Σ25 (534)[11-2] symmetric tilt grain boundary in diamond-cubic Si | HSE06 (remark: from thin grains and few k-points, so it can be tenths of an eV off) | calculated band gap: 1.37 eV | highest occupied level vs. bulk VBM: 0.03 eV | lowest unoccupied level relative to the bulk CBM: 0.26 eV